First-principles data

Q: What does DFT-PBE give for monoclinic LuTaS2Se2 (space group Pm)?
A: The density of states within about 0.2 eV of the Fermi level is 0.131 states/eV per atom.

Q: What does DFT-PBE give for a (100) slab of orthorhombic FeNiB2 (space group Pmn2_1) (6.1 Å thick film) (remark: doubtful)?
A: The density of states within about 0.2 eV of the Fermi level is 0.474 states/eV per atom.

Q: What does DFT-r2SCAN give for a (111) slab of fcc Ni (6.0 Å thick film)?
A: The density of states within about 0.2 eV of the Fermi level is 0.995 states/eV per atom, the spin polarisation near the Fermi level is -70.71 % and the largest spin moment on one atom is 0.795 μB.

Q: What does DFT-PBEsol give for orthorhombic CrNb2CN2 (space group Immm)?
A: The density of states within about 0.2 eV of the Fermi level is 0.488 states/eV per atom, the spin polarisation near the Fermi level is 9.07 % and the largest spin moment on one atom is 1.819 μB.

Q: What does DFT-PBE give for a (001) slab of orthorhombic MnNi2Ge2 (space group Cmcm) (9.6 Å thick film) (remark: doubtful)?
A: The density of states within about 0.2 eV of the Fermi level is 1.412 states/eV per atom.

Task: estimate the DFT-r2SCAN result for a sheet of trigonal HfTe2 (space group P-3m1) (5 layers thick).
Answer: density of states within about 0.2 eV of the Fermi level 0.219 states/eV per atom

Q: What does PBE+D3(BJ) give for a sheet of trigonal VSe2 (space group P-3m1) (2 layers thick)?
A: The density of states within about 0.2 eV of the Fermi level is 0.603 states/eV per atom, the spin polarisation near the Fermi level is -7.62 % and the largest spin moment on one atom is 0.511 μB.

Q: What does DFT (LDA) give for a (001) slab of tetragonal Li4RhH4 (space group I4/m) (6.1 Å thick film)?
A: The density of states within about 0.2 eV of the Fermi level is 0.203 states/eV per atom.

Task: estimate the DFT-r2SCAN result for a (100) slab of orthorhombic KHg2 (space group Imma) (7.6 Å thick film).
Answer: density of states within about 0.2 eV of the Fermi level 0.433 states/eV per atom

Q: What does DFT-PBEsol give for a (101) slab of tetragonal MnSn2 (space group I4/mcm) (6.2 Å thick film)?
A: The density of states within about 0.2 eV of the Fermi level is 0.773 states/eV per atom, the spin polarisation near the Fermi level is -24.94 % and the largest spin moment on one atom is 2.744 μB.

Task: estimate the DFT-PBEsol result for hexagonal Na (space group P6_3/mmc).
Answer: density of states within about 0.2 eV of the Fermi level 0.458 states/eV per atom and mean Fermi velocity 10.66 10⁵ m/s

Q: What does DFT (LDA) give for a (010) slab of orthorhombic TiMo (space group Cmmm) (13.9 Å thick film)?
A: The density of states within about 0.2 eV of the Fermi level is 1.176 states/eV per atom.